Simulation summary

We ran r²SCAN+rVV10 on Li5Ga11Sb6SiSe12 (P1) and found that its calculated density is 4.68 g cm⁻³, its E_hull (compound itself excluded from the hull) is 33 meV per atom and its energy of cohesion is 3.41 eV atom⁻¹.
We ran r2SCAN meta-GGA on NiIr2 (Immm) and found that its calculated density is 18.82 g cm⁻³, its E_hull (compound itself excluded from the hull) is 7 meV per atom, its energy of cohesion is 6.28 eV atom⁻¹ and its electronic density of states at the Fermi level N(EF) is 1.02 per eV per atom.
We ran r2SCAN meta-GGA on Gd2MgB4O10 (P21/c) and found that its calculated density is 5.72 g cm⁻³, its E_hull (compound itself excluded from the hull) is 12 meV per atom and its energy of cohesion is 6.75 eV atom⁻¹.
We ran r2SCAN meta-GGA on NaNi9Al10 (No. 156) (no spin) and found that its calculated density is 5.14 g cm⁻³, its energy of cohesion is 4.49 eV atom⁻¹ and its electronic density of states at the Fermi level N(EF) is 0.429 per eV per atom.